Simulation summary

With DFT (r2SCAN), we obtain for Mg2 Ra1 S2 Te1 in Immm a lowest zone-center optical phonon frequency (negative if imaginary) of -34.80 cm⁻¹, an ε_∞ (isotropic average) of 5.122 and an isotropically averaged refractive index n(λ → ∞) of 2.263.
Calculations on Au5 Mo1 in Cmmm with DFT (r2SCAN) (remark: not the ground state) yield a formation enthalpy of 0.23 eV atom⁻¹.